Calculated properties

crystal	space group	system	theory	remark	result
Nb5WC2N4	P3m1	neutral Nb vacancy (site 4 of 5), 48-atom cell	MGGAC	-	DOS within ~0.4 eV of EF 0.260 states/eV per atom
Pd8Pt11IrSi10	C2	-	r2SCAN	-	cell parameter a 5.700 Å; b 28.22 Å; c-axis length 5.708 Å
AgAuHf(110) surface	P4/mmm	5.0 Å thick film	r2SCAN+SOC	doubtful: it includes the strain energy of another functional's geometry	specific surface energy 1.24 J/m²
In3AgP2Se2	P-4m2	cadmium-on-indium substitution (next to 4 P), substituted fraction x = 1/12	r2SCAN	-	cell parameter a 4.186 Å; c-axis length 12.23 Å; average bond length at the dopant site (4 nearest neighbors) 2.556 Å; volume change per atom -0.386 %